First-principles data

- cubic HfO₂: DFT-PBE energy relative to the P21/c phase 80.35 meV atom⁻¹